When a Hᵢ-Mg_Al pair in theta-Al₂O₃ [C2/m, #12] (charge 0, C1 symmetry, atom: the defect's H, with 1 O as neighbours) is calculated with DFT (r2SCAN), the H···O distance to the nearest acceptor that the O–H bond points toward is 1.79 Å, the O···O distance to the nearest acceptor that the O–H bond points toward is 2.74 Å and the O-H···O angle to the nearest acceptor that the O-H bond points toward is 162 deg.
When an Oᵢ-Hᵢ pair in C-type O₃Y₂ (C1 geometry, q = -1) is calculated with RPBE at r2SCAN's lattice, the H···A distance (A = nearest acceptor faced by the defect H, here O) is 1.461 Å and the O–H bond length at the defect is 1.018 Å.